| crystal | symmetry | case | theory | remark | result |
|---|---|---|---|---|---|
| TiHf2C2N | P3m1 | Se substituting for C (next to 3 Hf and 3 Ti), 1 in 8 | r2SCAN | - | density of states within about 0.4 eV of the Fermi level 0.276 states/eV per atom |
| MgFe4Sn6 | I-42m | (001) surface, 9.5 Å film | BEEF-vdW | doubtful: it includes the strain energy of another functional's geometry | surface energy 0.75 J/m² |
| TaPd5Zn4 (110) | P4/mmm, tetragonal | 8.0 Å film | HSEsol | - | density of states within about 0.2 eV of the Fermi level 0.373 states/eV per atom |
| MoCu2Ru2Ni3 | Pmm2, orthorhombic | - | r2SCAN+rVV10 | - | formation energy 0.19 eV per atom |
| Sr3In4Ge2 (110) | C2/m, monoclinic | 17.2 Å film | PBEsol | - | work function 3.46 eV |
| trirutile nickel tantalate | - | Sc dopant on a Ta site, 1 in 8 | PBEsol | doubtful: the cell isn't fully relaxed | net spin moment of the cell 6 μB; largest spin moment on one atom 1.499 μB |
| LiMoOsAl (110) | F-43m, cubic | 6.4 Å film | r2SCAN+SOC | - | density of states within about 0.2 eV of the Fermi level 0.777 states/eV per atom |
| ordered Mg0.125Zn0.875Se0.125Te0.875 | Cm, monoclinic | neutral Zn vacancy (site 1 of 7), 32-atom cell, from the pure elements | HSE06 | doubtful: it includes the strain energy of another functional's geometry | formation energy 3.19 eV |
| CuNiCo6Al4 | I4/mmm, tetragonal | - | PBEsol | - | bulk modulus 199 GPa |
| Cd2ZnS2Te | P3m1, trigonal | neutral Cd vacancy (site 1 of 4), 36-atom cell | HSE06 | doubtful: a missing or small moment may come from starting with too little spin, or none | calculated widest gap near the Fermi level 1.515 eV; net spin moment of the cell 0.000 μB; largest spin moment on one atom 0.031 μB |
| Ti2FePt2CuAl2 | P-4m2, tetragonal | neutral Ti-on-Al antisite defect, 32-atom cell, from the pure elements | PET-OMat-S (machine-learned potential) | - | formation energy 0.79 eV |
| NiAlNO | P4/nmm, tetragonal | - | r2SCAN | - | density of states within about 0.2 eV of the Fermi level 0.366 states/eV per atom; shear modulus (Hill average) 48.42 GPa; Young's modulus (Hill average) 132.9 GPa; elastic constant C11 336.4 GPa; elastic constant C12 165.3 GPa; elastic constant C13 177.6 GPa |